Simulation summary

[r2SCAN meta-GGA] TlCuTiTe3 (P21/m): average volume per atom = 27.9 Å³/atom